First-principles data

SnO, two-dimensional (2D) nanosheet, uniaxial strain εxx = +1.5%, x ∥ shortest lattice vector / LDA (VWN) (remark: doubtful) / directional harmonic mean hole mass ⟨1/mh*⟩⁻¹ 4.070 m₀
InGa3Al2N6 (space group P3m1) / GGA-PBE / directional harmonic mean hole mass ⟨1/mh*⟩⁻¹ 0.706 m₀
LiC (space group Immm) / GGA-PBE / directional harmonic mean hole mass ⟨1/mh*⟩⁻¹ 1.866 m₀
B2AsSb (space group R3m), with the lattice vectors of B2PSb / GGA-PBEsol / directional harmonic mean hole mass ⟨1/mh*⟩⁻¹ 0.230 m₀
ordered Sn0.25Ge0.5Si0.25O2 (space group C2/m), uniaxially strained by +1% along [001] / r²SCAN+rVV10 / directional harmonic mean hole mass ⟨1/mh*⟩⁻¹ 1.396 m₀
CrF2 (space group P2_1/c), +2.25% strain along [100], no Poisson relaxation / GGA-PBEsol (remark: doubtful) / directional harmonic mean hole mass ⟨1/mh*⟩⁻¹ 5.359 m₀
InGaAlP3 (space group Cm), uniaxially strained by -0.5% along [010] / PBE+D3(BJ) / directional harmonic mean hole mass ⟨1/mh*⟩⁻¹ 0.250 m₀
PTaF8 (space group Cmmm), at a pressure of 1.5 GPa / LDA (remark: doubtful) / directional harmonic mean hole mass ⟨1/mh*⟩⁻¹ 1.626 m₀
ordered Mg0.5Zn0.5SnO3 (space group Pm), uniaxially strained by +1% along [010] / vdW-DF (remark: doubtful) / directional harmonic mean hole mass ⟨1/mh*⟩⁻¹ 0.945 m₀
Al2Se3 (space group R3), +1.5% (0001) biaxial strain / GGA-PBEsol / directional harmonic mean hole mass ⟨1/mh*⟩⁻¹ 1.232 m₀ / total energy per atom referenced to zero strain 2.843 meV/atom / average in-plane stress (tensile positive) 1.284 GPa
AlN, -1% (10-10) biaxial strain / PW91 / directional harmonic mean hole mass ⟨1/mh*⟩⁻¹ 0.667 m₀ / total energy per atom referenced to zero strain 2.761 meV/atom / average in-plane stress (tensile positive) -4.038 GPa
NaLi3H8N4 (space group C2) / GGA-PBEsol / directional harmonic mean hole mass ⟨1/mh*⟩⁻¹ 2.835 m₀
Pd3Nb2S8 (space group Pbam) / r²SCAN+rVV10 / directional harmonic mean hole mass ⟨1/mh*⟩⁻¹ 0.767 m₀
ordered Cd0.5Zn0.5S0.75Se0.25 (space group P3m1) / GLLB-SC / directional harmonic mean hole mass ⟨1/mh*⟩⁻¹ 0.415 m₀
ordered W0.25Mo0.75S2 (space group Pmm2) / GFN1-xTB (tight binding) (remark: doubtful: it relaxed to a cell whose proportions differ from the given one's by over 8%) / directional harmonic mean hole mass ⟨1/mh*⟩⁻¹ 0.942 m₀ / arithmetic mean of the Voigt and Reuss shear moduli 27.94 GPa / Young's modulus (Voigt–Reuss–Hill average) 71.86 GPa / Voigt-Reuss-Hill Poisson ratio ν_VRH 0.286
delafossite CuTaN2 (space group R-3m), -1.6% (10-10) biaxial strain / GLLB-SC / directional harmonic mean hole mass ⟨1/mh*⟩⁻¹ 0.418 m₀
ordered Mg2Hf0.5Ti0.5O4 (space group P222_1) / MS2 (remark: doubtful) / directional harmonic mean hole mass ⟨1/mh*⟩⁻¹ 1.595 m₀
Au2BiInO4 (space group P-3m1) / r²SCAN / directional harmonic mean hole mass ⟨1/mh*⟩⁻¹ 1.590 m₀
ordered Ge2.5Si0.5N4 (space group Pm) / GGA-PBE (remark: doubtful) / directional harmonic mean hole mass ⟨1/mh*⟩⁻¹ 7.180 m₀
ordered Sc0.8In0.2N (space group Immm), uniaxially strained by +2.4% along [001] / r²SCAN / directional harmonic mean hole mass ⟨1/mh*⟩⁻¹ 0.466 m₀ / total energy per atom referenced to zero strain 6.940 meV/atom / tension-positive uniaxial stress 8.040 GPa
Tl2Te5 (space group I4/m) / revPBE (remark: doubtful: the gap is so narrow that the bands may be inverted) / directional harmonic mean hole mass ⟨1/mh*⟩⁻¹ 0.265 m₀
ordered In0.5Ga0.5P (space group Cm), uniaxially strained by +1.5% along [100] / GGA-PBE / directional harmonic mean hole mass ⟨1/mh*⟩⁻¹ 0.174 m₀ / total energy per atom referenced to zero strain 1.590 meV/atom / tension-positive uniaxial stress 1.472 GPa
ordered Hf0.5Zr0.5O2 (space group P2_1/m), +1% strain along [100], no Poisson relaxation / LDA (remark: doubtful) / directional harmonic mean hole mass ⟨1/mh*⟩⁻¹ 1.198 m₀
pyrochlore Bi2Sn2O7 (space group Fd-3m) / LDA / directional harmonic mean hole mass ⟨1/mh*⟩⁻¹ 3.116 m₀
InGaO3 (space group Cm), uniaxially strained by -0.8% along [001] / GGA-PBE / directional harmonic mean hole mass ⟨1/mh*⟩⁻¹ 1.880 m₀
Se5S (space group P1), uniaxially strained by +1% along [001] / r²SCAN+D3(BJ) (remark: doubtful) / directional harmonic mean hole mass ⟨1/mh*⟩⁻¹ 0.480 m₀
Ba3PbS4 (space group Pm-3m) / optB88-vdW / directional harmonic mean hole mass ⟨1/mh*⟩⁻¹ 0.249 m₀
InScO3 (space group P3m1) / LDA (remark: doubtful) / directional harmonic mean hole mass ⟨1/mh*⟩⁻¹ 1.259 m₀
ordered PbZr0.5Hf0.5O3 (space group I4mm), with the lattice vectors of Pb2ZrTiO6 / WC / directional harmonic mean hole mass ⟨1/mh*⟩⁻¹ 0.488 m₀
GaN, +1.5% (0001) biaxial strain / GGA-PBE / directional harmonic mean hole mass ⟨1/mh*⟩⁻¹ 0.345 m₀ / total energy per atom referenced to zero strain 6.401 meV/atom / average in-plane stress (tensile positive) 5.653 GPa; vs lab value: unstrained GaN (P63mc): hole mass = 0.6 m_e (300 K)
HfTi3O8 (space group Cm), -0.5% biaxial strain in the (100) plane / PW91 (remark: doubtful) / directional harmonic mean hole mass ⟨1/mh*⟩⁻¹ 4.000 m₀
LaP3O8 (space group Cm) / GGA-PBEsol / directional harmonic mean hole mass ⟨1/mh*⟩⁻¹ 1.774 m₀